Computed values

Compound  Space group  Case  Theory  Remark  γ_surf [J m⁻²]
Au3Ag2In2  C2/m  (001) surface, 12.9 Å film  MACE-MPA-0 (machine-learned potential)  -  0.72
Pd3AuSb8 (palladium gold antimonide)  R-3  (0001) surface, film 7.5 angstroms in thickness  LDA  doubtful: it includes the strain energy of another functional's geometry  1.14
intermetallic AgCu2Al  Pmmn  (100) surface, film 12.9 angstroms in thickness  GAM  doubtful: it includes the strain energy of another functional's geometry  1.26
Zn2InSb2 (zinc indium antimonide)  P-3m1  (11-20) surface, film 8.6 angstroms in thickness  PET-OMAD-S (machine-learned potential)  -  0.45
Ta3Nb4Rh  P4/mmm  (110) surface, 4.6 Å film  r2SCAN  -  2.40
Ti3AgTe6 (titanium silver telluride)  R-3  (11-20) surface, film 13.1 angstroms in thickness  PET-OMAD-S (machine-learned potential)  -  0.45
intermetallic AuZn2Ga  P4/mmm  (110) surface, film 9.8 angstroms in thickness  PET-MAD-S 1.6 (machine-learned potential)  -  0.46
intermetallic CoPt5  P4/mmm  (101) surface, film 10.6 angstroms in thickness  SOGGA  doubtful: it includes the strain energy of another functional's geometry  2.36